Simulation summary

HSE predicts that a complex of a S atom occupying a N lattice site and a S atom occupying a N lattice site in aluminum nitride (ground-state configuration in each charge state) (remark: the pair may not be bound; not checked against measurements) has a variation in defect formation energy with Fermi level at the top of the valence band, charge state +1, isotropic volume change of -1.5% of 534 meV, a variation in defect formation energy with Fermi level at the top of the valence band, charge state +1, isotropic volume change of +1.5% of -521 meV, a formation energy at -2% (001) biaxial strain relative to the unstrained crystal, charge state +1, Fermi level at the valence band maximum of 782 meV, a formation energy at +2% (001) biaxial strain relative to the unstrained crystal, charge state +1, Fermi level at the valence band maximum of -778 meV, a change in defect formation energy at -1% strain under uniaxial stress along [100] for charge state +1, most favorable orientation, Fermi level at the VBM of 130 meV and a change in defect formation energy at +1% strain under uniaxial stress along [100] for charge state +1, most favorable orientation, Fermi level at the VBM of -138 meV.